YTiSi2O7 [C2] by PBEsol+U → largest spin moment on one atom 0.913 μB
CuSiO3 [No. 51] by HLE17 (remark: not the ground state) → largest spin moment on one atom 0.622 μB
NiVO4(110) surface [No. 15], slab thickness = 4.5 Å by BLYP → largest spin moment on one atom 0.664 μB
MgHfO3 [R-3], neutral Hf interstitial, 40-atom cell by r²SCAN (remark: doubtful: differences from other cells or methods may come from unequal k-meshes, smearings or other settings) → largest spin moment on one atom 0.485 μB
MnHfAs2O8 [No. 119] by r2SCAN+rVV10 (remark: not the ground state) → largest spin moment on one atom 4.424 μB
MgTi2O4 [No. 227], Ni substituting for Ti, dopant: Ni, 25% by v2-sregTM → largest spin moment on one atom 1.566 μB
beta-Si3N4, Nb substituting for Si, dopant: Nb, 16.7% by PBEsol (remark: doubtful: differences from other cells or methods may come from unequal k-meshes, smearings or other settings) → largest spin moment on one atom 0.099 μB
BaMoF6 [R-3m], (11-20) surface, 3.7 Å film by r2SCAN+D3(BJ)-ATM → largest spin moment on one atom 1.254 μB
EuCrO4(110) surface [No. 141], slab thickness = 10.3 Å by r²SCAN → largest spin moment on one atom 6.505 μB
In2MnZr2S6 [C2/m], (010) surface, 16.3 Å film by r2SCAN+rVV10 (remark: not the ground state) → largest spin moment on one atom 4.443 μB
CaNi2RuO6 [No. 146], neutral He interstitial, periodic cell with 40 atoms by TM (remark: doubtful) → largest spin moment on one atom 1.743 μB
M-type LuTaO4 [C2/c], Re substituting for Lu, 12.5% Re by PBEsol (remark: doubtful: the result may have an error that comes from the set-up or the analysis) → largest spin moment on one atom 1.137 μB
ScVAs2O8 [No. 12] by PBEsol → largest spin moment on one atom 1.379 μB
MnCu4In(10-10) surface [No. 186], slab thickness = 8.4 Å by HSE12 (remark: doubtful: the result may have an error that comes from the set-up or the analysis) → largest spin moment on one atom 4.529 μB
Ga2TeS [No. 8], Zn substituting for Ga (site 1 of 6), 1 out of 18 by RS-DDH → largest spin moment on one atom 0.154 μB
BaOsO3 [Pm-3m], neutral Ba vacancy, 35-atom cell by HISS → largest spin moment on one atom 1.357 μB